Computed values

## ordered Sr0.5Ca0.5O in P-3m1, ordered, space group P-3m1, 38% unlike pairs
SCAN results
remark: doubtful: it includes the strain energy of another functional's geometry
energy relative to the P-3m1 ordering with 25% unlike pairs: -0.452 meV per atom

## Zr2PdAuGa2 in P-3m1, ordered, space group P-3m1, 38% unlike pairs
DFT (r2SCAN) results
remark: doubtful: it includes the strain energy of another functional's geometry
energy relative to the P-3m1 ordering with 25% unlike pairs: -5.657 meV per atom

## RbAg2TlSe2 in C2/m
DFT (LDA) results
remark: doubtful: it includes the strain energy of another functional's geometry
energy relative to the P-3m1 ordering with 25% unlike pairs: 13.07 meV per atom